Simulation summary

Compound & Case & Functional & Remark & Result \\
\hline
reaction AlH3(N(CH3)3)* → AlH2(N(CH3)3)* + H* on Rh(111) precovered with 2.5 Me-amd per nm² & 1.57 nm² cell, Me-amd: N,N'-dimethylacetamidinate & r²SCAN+rVV10//rev-vdW-DF2 & the same calculation in rev-vdW-DF2 missed its lab check on clean surfaces' barriers; it may split as it lands; the slab's lower magnetic state isn't used & transition-state energy relative to the adsorbed reactant 0.10 eV \\
HCOOH* → HCOO* + H* on EtCp-precovered Mo(110) (2.3 EtCp/nm²) & simulation cell of 1.75 nm² in the surface plane & r²SCAN+rVV10//rev-vdW-DF2 & the same calculation in rev-vdW-DF2 missed its lab check on clean surfaces' barriers & transition-state energy relative to the adsorbed reactant 0.42 eV; activation barrier for the back reaction starting from separately adsorbed products 1.93 eV \\
the reaction Ru(PhEt)(chd)* → Ru(chd)* + PhEt* on Ru(0001) precovered with 3.8 NH per nm² & 1.59 nm² cell, PhEt: ethylbenzene, chd: 1,3-cyclohexadiene & r²SCAN+rVV10//rev-vdW-DF2 & the same calculation in rev-vdW-DF2 missed its lab check on clean surfaces' barriers & transition-state energy relative to the adsorbed reactant 1.21 eV \\